First-principles data

With HSE, we obtain for a cobalt dopant on a germanium site in cristobalite-like GeSe2 in No. 122 a d_NN(Co–Se) at q = 0 of 2.33 Å, an off-center displacement of Co (charge state 0) of 0.20 Å, a d_NN(Co–Se) at q = -1 of 2.34 Å, an off-center displacement of Co (charge state -1) of 0.01 Å, a d_NN(Co–Se) at q = -2 of 2.41 Å and an off-center displacement of Co (charge state -2) of 0.00 Å.